DFT results

HSE12s gives the (11-20) surface of AgInSn (R3m) (6.7 Å film) a calculated band gap of 0.00 eV.